Calculated properties

Crystal  Space group  Case  Theory  Remark  Fraction of the adsorbate-free film's ballistic conductance along the same lattice direction
Co (cobalt metal)  No. 194  freestanding 1.19 nm (0001) film, 6 layers of atoms, upper face decorated with ordered chlorine adatoms (9.6 nm⁻²), J ∥ [11̄00], T = 300 K  RPBE on rescaled PBEsol geometries  not checked against measurements; the adsorbed atoms are so close that they probably repel and overlap; for the clean film: a lower magnetic state may have been missed  0.935